Task: estimate the r2SCAN+rVV10 result for AsPSr2Zn [Pmmn].
Answer: enthalpy of formation -1.12 eV atom⁻¹

Task: estimate the r2SCAN+rVV10 result for Cd3Ga2Te6 [C2].
Answer: enthalpy of formation -0.45 eV atom⁻¹

Task: estimate the r2SCAN+rVV10 result for SbSe3Y [Pnma].
Answer: enthalpy of formation -1.19 eV atom⁻¹

In experiments on CoSi (FeSi type, P213), the formation enthalpy is -24 kcal/mol.
Task: estimate the DFT (r2SCAN) result for CsCl-type CoSi.
Answer: enthalpy of formation -0.33 eV atom⁻¹

Q: What does DFT (r2SCAN) give for InNSr [P4/nmm]?
A: The enthalpy of formation is -0.61 eV atom⁻¹.

Q: What does r2SCAN+rVV10 give for BiPu2Rh2 [P4/mbm]?
A: The enthalpy of formation is -0.63 eV atom⁻¹.

Q: What does DFT (r2SCAN) give for Mg32Nb15O72Ta [P3]?
A: The enthalpy of formation is -3.01 eV atom⁻¹.

Q: What does r2SCAN+rVV10 give for LaCuTeS [P21/c]?
A: The enthalpy of formation is -1.52 eV atom⁻¹.

Measurements on BiNa3O4 (P2/c) find a formation enthalpy of -288 kcal/mol (298 K).
Task: estimate the DFT (r2SCAN) result for BiNa3O4 [P2/c].
Answer: enthalpy of formation -1.54 eV atom⁻¹

Q: What does r2SCAN+U give for Ba24O40RhV7 [I-4m2]?
A: The enthalpy of formation is -2.85 eV atom⁻¹.

Task: estimate the r2SCAN+rVV10 result for AgC2LaO6 [Pmc21].
Answer: enthalpy of formation -1.97 eV atom⁻¹

Q: What does DFT (r2SCAN) give for Co12Mn5Y2 [R-3m]?
A: The enthalpy of formation is -0.05 eV atom⁻¹.